Simulation summary

compound	space group	method	D(E) averaged from about 0.2 eV below to about 0.2 eV above EF [states/eV per atom]	mean Fermi velocity ⟨vF⟩ [10⁵ m/s]
rhombohedral AuIn2	R3m, rhombohedral	vdW-DF-cx	0.437	10.58